r²SCAN50 predicts that Ca₃STe₂ (#164) has a calculated widest gap in the density of states around EF of 4.293 eV and a calculated HOMO-LUMO gap of 4.293 eV.